Computed values

## MoPt6Ni5 (space group Cmmm), Cu substituting for Pt (next to 2 Mo, 6 Ni and 4 Pt), 1 in 18
BEEF-vdW results
remark: doubtful
total spin moment per cell: 6.41 μ_B

## pyrite-type GeN2, point defect Cl_{Ge}, substituted fraction x = 1/8
r²SCAN results
total spin moment per cell: 1 μ_B
largest atomic spin magnetic moment: 0.365 μ_B

## tetragonal CsCoC4O4 (space group I-4), neutral point defect V_{Co}, 40-atom supercell
r2SCAN+rVV10 results
remark: doubtful: the cell isn't fully relaxed
total spin moment per cell: 1 μ_B
largest atomic spin magnetic moment: 0.040 μ_B

## monoclinic LiBa2ReN4 (space group P21/m), point defect W_{Re}, 25% W doping
mTASK results
total spin moment per cell: 1 μ_B
largest atomic spin magnetic moment: 0.539 μ_B

## vacancy-ordered double perovskite Rb2ZrCl6, neutral point defect H_{i}, 36-atom supercell
r2SCAN+D3(BJ) results
total spin moment per cell: 1 μ_B
largest atomic spin magnetic moment: 0.328 μ_B

## trigonal BaMnS2O8 (space group P321), neutral point defect V_{O} (4-fold site), 36-atom supercell
r2SCAN-L results
total spin moment per cell: 15 μ_B
largest atomic spin magnetic moment: 4.580 μ_B

## tetragonal CrPt6Sb (space group P4/mmm), neutral point defect V_{Sb}, 32-atom supercell
r²SCAN results
remark: doubtful
total spin moment per cell: 14.12 μ_B

## BaVO2H (space group Pmmm), N substituting for O, 1 in 12
HSEsol results
total spin moment per cell: 11 μ_B
largest atomic spin magnetic moment: 1.569 μ_B

## YMnCo4 (space group F-43m), Re substituting for Mn, 1 in 4
HSE results
remark: doubtful
total spin moment per cell: 44.08 μ_B

## triclinic AgPS4 (space group P-1), neutral point defect V_{Ag} (site 2 of 2), 36-atom supercell
rev-vdW-DF2 results
total spin moment per cell: 1.002 μ_B
largest atomic spin magnetic moment: 0.228 μ_B

## K2NaCuF6 elpasolite, point defect O_{F}, 16.7% O doping
r²SCAN results
total spin moment per cell: 3 μ_B
largest atomic spin magnetic moment: 1.121 μ_B

## rhombohedral Zr3Si3N8 (space group R3), point defect Ge_{N} (next to 3 Zr), substituted fraction x = 1/16
GGA-PBEsol results
total spin moment per cell: 0.969 μ_B
largest atomic spin magnetic moment: 0.096 μ_B